First-principles data

AlBNP in P3m1 | PBEsol on HSE06 bands+SOC | hole drift mobility μ_p (⊥ c, T = 300 K) 265.0 cm²/Vs | c-axis hole mobility at 300 K 48.17 cm²/Vs | mean mobility of holes parallel to the strained plane at 300 K 265.0 cm²/Vs | μ_h,⊥ (⊥ to strained plane, T = 300 K) 48.17 cm²/Vs
MgZrN2 in I4_1/amd | PBEsol on HSE06 bands+SOC | hole drift mobility μ_p (⊥ c, T = 300 K) 162.8 cm²/Vs | c-axis hole mobility at 300 K 137.5 cm²/Vs | mean mobility of holes parallel to the strained plane at 300 K 162.8 cm²/Vs | μ_h,⊥ (⊥ to strained plane, T = 300 K) 137.5 cm²/Vs